{"formula": "a bilayer of α-In2Se3 (fourfold side up) on α-In2Se3 (fourfold side down) midway between AbBcA BaCcB and AbBcA CbAaC stacking", "case": "under a vertical pressure of 1 GPa, sites lettered from the bottom, anions in capitals", "xc": "LDA", "remark": "not checked against measurements; a layer's own planes slip at some shifts, so it may keep its form only by symmetry", "energy (enthalpy) relative to AbBcA BaCcB stacking [meV per unit cell]": 37.48, "vertical distance between the nearest atomic planes of adjacent layers [Å]": 2.789}